Calculated properties

| formula | system | theory | remark | total ionization cross section at an incident electron energy of 10 eV [Å²] | total ionization cross section at an incident electron energy of 12 eV [Å²] | total ionization cross section at an incident electron energy of 15 eV [Å²] | total ionization cross section at an incident electron energy of 20 eV [Å²] | total ionization cross section at an incident electron energy of 30 eV [Å²] | total ionization cross section at an incident electron energy of 50 eV [Å²] |
|---|---|---|---|---|---|---|---|---|---|
| gaseous IrMe(CO)2 | name: dicarbonyl(methyl)iridium | binary-encounter-Bethe (BEB) theory on G0W0 levels//ωB97X-D3(BJ) | not checked against measurements | 0.320 | 1.35 | 3.03 | 6.27 | 11.2 | 15.2 |
| gaseous Pt(NH2)(acac) | name: (acetylacetonato)(amido)platinum | binary-encounter-Bethe (BEB) theory on G0W0 levels//ωB97X-D3(BJ) | not checked against measurements | 0.922 | 2.50 | 5.24 | 10.8 | 18.7 | 25.3 |
| gaseous TeH(NHMe) | name: hydrido(methylamido)tellurium | binary-encounter-Bethe (BEB) theory on G0W0 levels//ωB97X-D3(BJ) | not checked against measurements | 0.585 | 1.53 | 3.10 | 5.74 | 9.15 | 11.4 |
| gaseous CuBr | name: copper monobromide | binary-encounter-Bethe (BEB) theory on G0W0 levels//ωB97X-D3(BJ) | not checked against measurements | 0.0919 | 0.651 | 1.73 | 3.18 | 5.15 | 6.93 |
| gaseous OsOCl2 | name: dichlorooxoosmium | binary-encounter-Bethe (BEB) theory on G0W0 levels//ωB97X-D3(BJ) | not checked against measurements | 0.134 | 0.627 | 2.10 | 5.28 | 9.51 | 12.9 |
| gaseous ZnCl2(PMe3) | name: dichloro(trimethylphosphine)zinc | binary-encounter-Bethe (BEB) theory on G0W0 levels//ωB97X-D3(BJ) | not checked against measurements | 0.0325 | 0.975 | 3.48 | 8.46 | 15.7 | 21.4 |
| gaseous GaMe2(NEtMe) | name: (ethylmethylamido)dimethylgallium | binary-encounter-Bethe (BEB) theory on G0W0 levels//ωB97X-D3(BJ) | not checked against measurements | 0.348 | 1.08 | 3.12 | 7.97 | 14.8 | 20.3 |
| gaseous SnH3(SMe) | name: trihydrido(methanethiolato)tin | binary-encounter-Bethe (BEB) theory on G0W0 levels//ωB97X-D3(BJ) | not checked against measurements | 0.194 | 0.872 | 2.79 | 6.02 | 10.1 | 12.6 |
| gaseous BH(NH2)2 | name: diaminoborane | binary-encounter-Bethe (BEB) theory on G0W0 levels//ωB97X-D3(BJ) | not checked against measurements | 0.0499 | 0.328 | 1.14 | 2.76 | 5.25 | 7.36 |
| gaseous V(O)Me | name: methyloxovanadium | binary-encounter-Bethe (BEB) theory on G0W0 levels//ωB97X-D3(BJ) | not checked against measurements | 0.215 | 0.653 | 1.93 | 4.01 | 6.73 | 8.91 |
| gaseous ReF2 | name: rhenium difluoride | binary-encounter-Bethe (BEB) theory on G0W0 levels//ωB97X-D3(BJ) | not checked against measurements | 0.0184 | 0.256 | 0.973 | 2.67 | 5.02 | 7.08 |
| gaseous CoCl(CO)2 | name: dicarbonylchlorocobalt | binary-encounter-Bethe (BEB) theory on G0W0 levels//ωB97X-D3(BJ) | not checked against measurements | 0.0925 | 0.684 | 1.86 | 3.91 | 7.63 | 11.2 |